{"formula": "aluminum nitride (AlN)", "case": "Zn-on-Al substitution neighboring a Zr-on-Al substitution, charge -1, spin 1/2, about Cs symmetry, nucleus: Zr with 5 N at 1.99 to 2.70 Å, part of the defect and with the most spin", "xc": "PBEsol on HSE06 geometries", "remark": "hardly checked against measurements for such a metal; the orbital term is left out, and may be large; the isotropic part lacks core polarization", "axial ⁹¹Zr hyperfine coupling b (A∥ = a + 2b) [MHz]": 18.1}
{"formula": "2H-molybdenum disulphide", "sg": "P63/mmc", "case": "C-on-S substitution neighboring a Cl-on-S substitution, 2H polytype, at the measured lattice, charge 0, C3v symmetry, local vibrational mode: the highest of 2, 2-fold degenerate", "xc": "DFT (r2SCAN)", "isotope shift of the harmonic wavenumber (¹³C in place of ¹²C at the defect's C) [cm-1]": -22.4}
{"formula": "NH3* on O-precovered Ru(0001), 13.8 O nm⁻²", "case": "1.02 nm² cell", "xc": "optB88-vdW//rev-vdW-DF2", "remark": "the same calculation in rev-vdW-DF2 missed its lab check on clean surfaces", "adsorption energy (negative if bound) [eV]": -0.68, "change in adsorption energy from the clean surface (positive if weaker) [eV]": 0.49}
{"formula": "bilayer of BiTeCl (Cl-Bi-Te from the bottom) on BiTeCl (Te-Bi-Cl from the bottom) sliding from AbC AbC to AbC BcA stacking", "case": "sites lettered from the bottom, anions in capitals", "xc": "optB86b-vdW", "remark": "not checked against measurements; sensitive to the choice of valence shells", "interlayer binding energy (in AbC BcA stacking) [meV/Å²]": 15.58, "sliding barrier (out of AbC BcA stacking) [meV per unit cell]": 27.48, "sliding barrier per area (out of AbC BcA stacking) [meV/Å²]": 1.768, "sliding barrier (out of AbC AbC stacking) [meV per unit cell]": 22.07, "peak interlayer shear stress (out of AbC BcA stacking) [MPa]": 361}
{"formula": "aqueous cleavage of the Ge-Ge bond of Ge(OH)-Ge at a corner of a ten-atom cage cut from germanium and capped with H, as on a (111) face (a cluster model of germanium) by water", "case": "3 further explicit waters, in pure water, associative path", "xc": "ωB97M-V/SMD//B3LYP-D4", "remark": "this method missed its lab check", "electronic energy of the fourth transition state relative to the separated reactants (H transfer) [kJ/mol]": 101.3, "electronic energy of the product complex relative to the separated reactants [kJ/mol]": -18.4}
{"formula": "alpha-aluminum oxide", "case": "C-on-O substitution neighboring a Ge-on-Al substitution, charge 0, spin 1/2, about C1 symmetry, nucleus: Al with 5 O at 1.88 to 2.03 Å and 1 C at 1.91 Å, 1.91 Å from the atom with the most spin", "xc": "PBEsol on HSE06 geometries", "remark": "the isotropic part lacks core polarization", "isotropic ²⁷Al hyperfine coupling a [MHz]": -20.7, "axial ²⁷Al hyperfine coupling b (A∥ = a + 2b) [MHz]": 2.02}
{"formula": "anatase TiO2", "sg": "I41/amd", "case": "Y on Ti's site next to interstitial H, charge +1, spin 1/2, about Cs symmetry, nucleus: Y with 6 O at 2.14 to 2.34 Å, part of the defect, 2.34 Å from the atom with the most spin", "xc": "r2SCAN on HSE06 geometries", "remark": "a lower, rearranged state exists", "net spin on the atom (in its Voronoi cell) [electrons]": -0.002}
{"formula": "Si(100)-(2×1) with coadsorbed OH and H (one pair per dimer, all OH along one edge of the dimer row)", "case": "band of the bend of SiH bonded to three Si (2 modes per cell) at the reacting site before the step O-H* + HfCl4 → O-HfCl3* + HCl, 1.2 nm² cell", "xc": "DFT (PBEsol)", "remark": "not checked against measurements", "infrared intensity (per cell, field normal to the surface) [km/mol]": 0.6}
{"formula": "α-quartz SiO2(0001) with 9.7 geminal silanols per nm²", "case": "one impact of a neutral 25 eV Ar atom, incident along the normal, on a line that passes 1.53 Å from O at the top and 1.77 Å from H 0.1 Å below the top, slab at 0 K, depths below the host's highest atom, negative above it", "xc": "r2SCAN molecular dynamics", "remark": "the total energy wasn't well conserved; one trajectory, not a mean", "kinetic energy of the projectile (at 1.2 fs) [eV]": 25.01, "kinetic energy of the projectile (at 7.1 fs) [eV]": 24.90, "kinetic energy of the projectile (at 13 fs) [eV]": 24.06, "kinetic energy of the projectile (at 19 fs) [eV]": 21.22, "kinetic energy of the projectile (at 25.3 fs) [eV]": 16.96, "kinetic energy of the projectile (at 32.4 fs) [eV]": 9.66}
{"formula": "monoclinic zirconium dioxide", "case": "Cl-on-O substitution neighboring a H interstitial, charge -1, spin 1/2, on the O site with 3 Zr at a mean 2.09 Å, about C1 symmetry, nucleus: Cl with 1 H at 2.42 Å, 4 Zr at 2.44 to 2.85 Å and 3 O at 2.55 to 2.77 Å, part of the defect, 2.47 Å from the atom with the most spin", "xc": "r2SCAN on HSE06 geometries", "remark": "the isotropic part lacks core polarization; in a test radical the isotropic part was over 25% off the all-electron value", "isotropic ³⁵Cl hyperfine coupling a [MHz]": -2.95, "axial ³⁵Cl hyperfine coupling b (A∥ = a + 2b) [MHz]": -0.41}
{"formula": "diamond(111), with one H on each top C atom, after adsorbing 2.3 H per nm²", "case": "reaction H(g) → H(surface), 0.88 nm² cell", "xc": "rev-vdW-DF2//r2SCAN+rVV10", "remark": "r2SCAN+rVV10 missed its lab check on metals; a rebuilt layer, which a real surface needn't reach", "mean reaction energy (from zero up to this coverage) [eV]": -1.32}
{"formula": "copper (Cu)", "sg": "Fm-3m", "case": "Bi_Cu at the 60° 1/2⟨110⟩ dislocation, Burgers vector 1/2⟨110⟩, line along ⟨110⟩, glide plane (111), one defect per 7.6 Å of line", "xc": "RPBE on PBEsol geometries", "remark": "the same calculation in r2SCAN missed its lab check", "binding energy to the dislocation (positive if they attract) [eV]": 0.61}
{"formula": "In-Ga-Zn oxide (amorphous, 1:2:1 metal atomic ratio)", "case": "Ga atom (bonded to 4 O at 1.81 to 1.91 Å), defect-free, quenched sample 6", "xc": "HSE06 on r2SCAN geometries", "remark": "such values missed their lab check; a learned potential made the glass", "quadrupole coupling C_Q of ⁷¹Ga [MHz]": 18.9}
{"formula": "2H-WS2", "sg": "P63/mmc", "case": "N on S's site next to Nb on W's site, 2H polytype, at the measured lattice, charge 0, Cs symmetry", "xc": "hybrid DFT (HSE06)", "mean distance from N to 2 W neighbours (for the defect's N) [Å]": 1.979}
{"formula": "α-beryllia", "case": "Li-on-Be substitution neighboring a Li-on-Be substitution, in its lowest form at each charge", "xc": "DFT (r2SCAN)", "remark": "its two charges lie on unlike sites or axes; one charge would lose its carrier to a band; not checked against measurements", "transition level above valence band (0/-1) [eV]": -0.17, "pressure coefficient of the transition level's height above the valence band (0/-1) [meV/GPa]": -11, "pressure coefficient of the transition level's depth below the conduction band (0/-1) [meV/GPa]": 60}
{"formula": "In-Ga-Zn oxide (amorphous, 2:3:1 metal atomic ratio)", "case": "Ga atom (bonded to 4 O; 3.99 Å from the defect) at interstitial H (charge +1; as a hydroxyl; nearest metals Zn at 2.3 Å, Zn at 2.4 Å, Ga at 2.4 Å, Ga at 2.5 Å and In at 3.0 Å)", "xc": "LAK on r2SCAN geometries", "remark": "such values missed their lab check; a learned potential made the glass", "quadrupole coupling C_Q of ⁷¹Ga [MHz]": -11.8}
{"formula": "fluorinated monoclinic HfO2(001), with 7.6 bridging F per nm²", "case": "Hf atom (bonded to 3 N and 5 C, and to O and F of the surface) of intact adsorbed HfCp(NMe2)3, coverage 0.95 per nm²", "xc": "PBEsol ΔSCF on r2SCAN+rVV10 geometries", "remark": "not checked against measurements; one of several forms of this termination; the surface is metastable, as it has a lower form; less sure for a transition metal in a compound", "core-level Hf 4f7/2 binding-energy shift (relative to Hf bonded to 3 N and 5 C in gaseous HfCp(NMe2)3) [eV]": 1.54}
{"formula": "the gas-phase abstraction Cu(Me-amd) + NH2 → Cu(CH3NC(CH2)NCH3) + NH3", "case": "Me-amd: N,N'-dimethylacetamidinate", "xc": "ωB97X-D3(BJ)", "C-H distance (reacting bond in the first reactant) [Å]": 1.10, "C-H Mayer bond order (reacting bond in the first reactant)": 0.94, "Hirshfeld charge on the Cu in the first reactant [e]": 0.38, "Hirshfeld charge on the C at the reaction site in the first reactant [e]": -0.11}
{"formula": "porous OSG low-k dielectric (SiCOH) with Si:CH3 = 3:2 (represented by Si27C18O45H54)", "case": "reaction Si-O + CH3OH → Si-OCH3 + H-O of one molecule with one Si-O bond, at one 1.61 Å bond picked for a low transition state, with the attacked Si bonded to 4 O, and the leaving O to 2 Si at an angle of 148° to the bond", "xc": "r2SCAN+rVV10", "remark": "the glass is a bond-switching model", "zero-point correction to the energy of the molecule beside the bond before it reacts (relative to the free gas and the empty glass) [eV]": 0.05, "zero-point correction to the transition-state energy (relative to the free gas and the empty glass) [eV]": -0.04, "zero-point correction to the reaction energy (from the free gas and the empty glass) [eV]": 0.06}
{"formula": "In-Ga-Zn oxide (amorphous, 3:2:1 metal atomic ratio)", "case": "13 O atoms (those within 4 Å of the defect) at an O vacancy holding one H (charge +1; as H on metal; the missing O was bonded to 1 In, 1 Ga and 2 Zn; nearest metals Ga at 1.9 Å, Zn at 2.3 Å, In at 2.5 Å, Zn at 2.6 Å and Ga at 3.2 Å)", "xc": "DFT (r2SCAN)", "remark": "not checked against measurements; a learned potential made the glass; includes a lasting rearrangement of the glass; without the cell's charged background, about 0.2 eV higher per unit of positive charge", "mean initial-state O 1s binding-energy shift (relative to the same atoms without the defect) [eV]": 0.17}
{"formula": "TiSi", "sg": "Pnma", "case": "Sb migration by the interstitial mechanism, axes b < c < a", "xc": "DFT (r2SCAN)", "remark": "not checked against measurements", "migration barrier (along [100]) [eV]": 2.27, "migration barrier (in all three dimensions) [eV]": 3.06, "solution energy at the highest saddle (against bulk Sb) [eV]": 8.21, "energy of the true interstitial above the lowest form, where it takes a host atom's site [eV]": 2.42, "migration barrier as a true interstitial, never resting on a host atom's site [eV]": 0.65}
{"formula": "gallium(III) nitride (GaN)", "case": "F-on-N substitution neighboring a Ge-on-Ga substitution, in its lowest form at each charge", "xc": "DD-r2SCAN", "remark": "not checked against measurements", "lowest principal value of the elastic dipole (positive if it expands the crystal) (charge +1, Fermi level at the valence band top) [eV]": 2.6, "middle principal value of the elastic dipole (positive if it expands the crystal) (charge +1, Fermi level at the valence band top) [eV]": 5.7, "highest principal value of the elastic dipole (positive if it expands the crystal) (charge +1, Fermi level at the valence band top) [eV]": 13.2}
{"formula": "a-GaZnO (Ga:Zn = 1:1)", "case": "Ga atom (bonded to 4 O; 3.64 Å from the defect) at interstitial H (charge -1; as H on metal; nearest metals Zn at 1.6 Å, Zn at 1.7 Å, Ga at 2.8 Å, Ga at 3.3 Å and Zn at 3.4 Å)", "xc": "DFT (r2SCAN)", "remark": "such values missed their lab check; a learned potential made the glass; usually not the lowest form at this charge; includes a lasting rearrangement of the glass; the sign means little, as η is near 1", "quadrupole coupling C_Q of ⁷¹Ga [MHz]": -12.7, "field-gradient asymmetry η": 0.99}
{"formula": "bare Co(0001) substrate", "case": "ordered monolayer of the amine C10H6F17N (R-NH2 → RNH2*, R = 1H,1H,2H,2H-perfluorodecyl), 3.81 molecules per nm², 2 per cell", "xc": "BEEF-vdW on rev-vdW-DF2 geometries", "remark": "not checked against measurements; uncertain by about 0.2 μB", "change in the ferromagnetic slab's spin moment on coating [μB per molecule]": -0.3}